Computed values

crystal, space group, system, functional, remark, spin density integrated over the atom's Voronoi cell [electrons]
silicon, -, "Ta_Si defect, charge 0, spin 1/2, about D2d symmetry, nucleus: Si with 4 Si at 2.35 to 2.36 Å, 7.71 Å from the atom with the most spin, mean of 8 alike", HSE06 hybrid DFT, -, 0.001
monoclinic hafnium oxide, "P2₁/c, #14", "N_O-Hᵢ pair, charge -1, spin 1/2, on the O site with 3 Hf at a mean 2.08 Å, about C1 symmetry, nucleus: Hf with 7 O at 2.05 to 2.26 Å, 5.71 Å from the atom with the most spin", r²SCAN on HSE06 geometries, this charge is never the stable one, 0.013
α-quartz silica, -, "Sb_Si defect, charge 0, spin 1/2, about C1 symmetry, nucleus: Si with 4 O at 1.60 to 1.63 Å, 3.08 Å from the atom with the most spin", PBEsol on HSE06 geometries, -, 0.003
tetragonal rutile tin dioxide, -, "Ti_Sn defect, charge +1, spin 1/2, about C2v symmetry, nucleus: Sn with 6 O at 2.06 to 2.09 Å, 3.73 Å from the atom with the most spin, mean of 2 alike", PBEsol on HSE06 geometries, -, -0.001
3C-SiC, F-43m, "B on Si's site, 3C polytype, charge 0, spin 1/2, about C3v symmetry, nucleus: C with 3 Si at 1.86 Å, with the most spin", r²SCAN on HSE06 geometries, -, 0.569
β-Si3N4, P63/m, "Cr on Si's site, charge 0, spin 1, about Cs symmetry, nucleus: Si with 4 N at 1.73 to 1.74 Å, 2.98 Å from the atom with the most spin", DD-PBE0 on HSE06 geometries, -, 0.005
zinc-blende Si₀.₅Ge₀.₅, -, "B_Ge-V_Si pair, an ordered alloy, charge -1, spin 1, about C3v symmetry, nucleus: Si with 4 Ge at 2.40 to 2.42 Å, 2.42 Å from the atom with the most spin, mean of 3 alike", DD-PBE0 on HSE06 geometries, the ground state is unsure, 0.030
Si2N2O, Cmc21, "C on N's site next to interstitial H, charge -1, spin 1/2, about C1 symmetry, nucleus: Si with 1 O at 1.64 Å, 2 N at 1.73 to 1.74 Å and 1 C at 1.77 Å, 2.21 Å from the atom with the most spin", PBEsol on HSE06 geometries, this charge is never the stable one, 0.004
C, Fd-3m, "Mg on C's site, charge 0, spin 1, about C3v symmetry, nucleus: C with 3 C at 1.49 Å and 1 Mg at 1.83 Å, 3.02 Å from the atom with the most spin", r²SCAN on HSE06 geometries, -, 0.000
rutile titanium dioxide, -, "Al_Ti-V_O pair, charge 0, spin 1/2, about C1 symmetry, nucleus: O with 3 Ti at 1.86 to 2.00 Å, 2.0 Å from the atom with the most spin", r²SCAN on HSE06 geometries, -, 0.013
gallium phosphide, -, "Hᵢ defect, charge 0, spin 1/2, about C3v symmetry, nucleus: Ga with 4 P at 2.35 to 2.38 Å and 1 H at 2.53 Å, 3.9 Å from the atom with the most spin, mean of 3 alike", PBEsol on HSE06 geometries, this charge is never the stable one, 0.029
m-zirconia, -, "Fᵢ-Hᵢ pair, charge -1, spin 1/2, about C1 symmetry, nucleus: Zr with 7 O at 2.06 to 2.23 Å, 3.42 Å from the atom with the most spin", DD-PBE0 on HSE06 geometries, this charge is never the stable one, 0.031
HfSiO4, I41/amd, "vacancy of Hf, charge +1, spin 1/2, about C1 symmetry, nucleus: Si with 4 O at 1.60 to 1.70 Å, 1.7 Å from the atom with the most spin", r²SCAN on HSE06 geometries, the state is in doubt, -0.010